compound & symmetry & theory & calculated density [g/cm³] & avg. NN distance r$_{NN}$ [angstrom] & unit-cell edge length a [angstrom] & unit-cell edge length b [angstrom] & cell length c [angstrom] & β (conventional cell) [degrees] \\
\hline
HfMoZr$_{2}$Se$_{8}$ & C2/m, no. 12 & r2SCAN+rVV10 & 6.285 & 2.618 & 12.36 & 7.335 & 8.857 & 134.3 \\